Q: What does B3LYP-D4/C-PCM with 12 explicit outer waters give for [Hf(O₂)(OH)₃(H₂O)₂]- in aqueous media (pentagonal bipyramidal, singlet, ligand bound by 2 O; ligand, in any protonation state: peroxide)?
A: The ⟨r(Hf–O_lig)⟩ is 2.096 Å, the mean Hf–O(hydroxo) distance is 2.100 Å, the average Hf–Ow bond distance is 2.329 Å, the number of H-bonds donated to outer-shell waters is 6 and the number of hydrogen bonds donated to the solute by outer-shell water molecules is 8.